First-principles data

## SiO2(amorphous)/HfO2(largely crystalline) with a layer of 75% Al–25% Ge mixed oxide
DFT-r2SCAN results
remark: a learned potential made the glass
ΔVt: 0.224 V
extra thickness: 2.140 Å
per-cation energy referenced to the corresponding crystalline oxide: 0.363 eV

## P63/mmc AgCoO2(0001) on R-3 CaPtF6(01-12)
r2SCAN+rVV10 with HSE06 band edges results
ΔEv (film relative to the substrate): 2.36 eV
ΔEc (film relative to the substrate): 0.50 eV

## Pt (111) in contact with Li2O (110)
r2SCAN+rVV10 with HSE06 band edges results
Schottky barrier to the conduction band: 4.27 eV

## Ag(001) on Ca-ended CaSnO3(010) (orthorhombic perovskite structure)
r2SCAN+rVV10 results
remark: this method failed a lab check: a work of adhesion's change between two substrates
work of separation: 0.75 J/m2
effective work of adhesion min(W_sep, 2γ_metal): 0.75 J/m2
wetting angle: 115 degrees

## bilayer with phosphorene on top of MoSeTe
r2SCAN+rVV10 results
interlayer binding energy per unit area: 19.17 meV Å⁻²
interlayer spacing: 3.692 Å
interfacial dipole shift: 0.127 eV

## Hf4CuSi4 in contact with AlGaAs2 (001)
DFT-r2SCAN results
specific interface energy γi: 0.65 J/m2

## Ag3Sb in contact with InP (100)
r2SCAN with HSE06 band edges results
remark: this method failed its lab check
Schottky barrier to the conduction band: 0.37 eV
Schottky barrier to the valence band: 0.96 eV

## interface between amorphous Al0.5Ge0.5O1.5N0.17 and GaN
DFT-r2SCAN results
remark: a learned potential made the glass
density of the insulating layer: 3.357 g/cm³
electronic contribution to the insulator's dielectric constant: 2.734

## ZnGeP2 (110) (I-42d) on top of NaTmS2 (10-14) (R-3m)
r2SCAN+rVV10 results
work of separation: 0.64 J/m2
shortest interfacial contact distance: 2.37 Å
interface dipole (ID): 1.19 eV

## SrZn2P2 (10-11) (P-3m1)/GaN (10-10) (P6_3mc) heterojunction
r2SCAN+rVV10 with HSE06 band edges results
ΔEv (film relative to the substrate): 1.66 eV
ΔEc (film relative to the substrate): -0.10 eV

## HfH2 (101) (I4/mmm) on top of RuO2 (101) (P4_2/mnm)
r2SCAN+rVV10 results
work of separation: 3.95 J/m2
shortest interfacial contact distance: 1.68 Å
ΔΦ (film relative to the substrate): -1.46 eV

## amorphous HfO2 with an Os3Sb metal gate
DFT-r2SCAN results
remark: a learned potential made the glass
work function of the separated electrode: 4.518 eV
unrelaxed work of separation: 0.228 J/m2

## bilayer with WSeTe on top of MoSSe
r2SCAN+rVV10 results
interlayer binding energy per unit area: 17.82 meV Å⁻²
interlayer spacing: 3.778 Å
interfacial dipole shift: -0.092 eV

## ScNiGa2 in contact with AlN (10-10)
r2SCAN with HSE06 band edges results
remark: this method failed its lab check
Schottky barrier to the conduction band: 1.97 eV
Schottky barrier to the valence band: 3.63 eV

## P63/mmc Hf(10-11) on F-43m CdSe(110)
r2SCAN+rVV10 with HSE06 band edges results
remark: this method failed a lab check: a barrier's change between two metals on one substrate
Schottky barrier to the conduction band: -0.42 eV
Schottky barrier to the valence band: 1.81 eV

## BaZr0.25Ti0.75O3/PbHfO3 on NdScO3(001)
a dielectric-dependent hybrid with spin–orbit coupling results
remark: this method failed a lab check: barrier for electrons
ΔEc (second layer relative to the first layer): 0.380 eV